Calculated properties

PW6B95-D3(BJ)//ωB97X-D3(BJ) run on the gas-phase ligand exchange NbCl5 + Si2H6 → NbHCl4 + SiH3SiH2Cl (remark: not checked against measurements) finished: reaction enthalpy ΔH_r (298 K) = 19.9 kJ mol⁻¹
transition-state theory on ωB97M-V//PBE0-D3(BJ) run on gas-phase reaction Ga(OEt)3 + NH3 → Ga(NH2)(OEt)2 + EtOH (remark: not checked against measurements; the saddle lies below the separated products; the reactants first form a complex; the barrier from the reactants' complex may be much higher) finished: log10 of the pseudo-first-order rate constant in s⁻¹ at 100 Pa of co-reactant and 200 °C = 4.7, log10 of the pseudo-first-order rate constant in s⁻¹ at 100 Pa of co-reactant and 300 °C = 4.3, log10 of the pseudo-first-order rate constant in s⁻¹ at 100 Pa of co-reactant and 400 °C = 4.1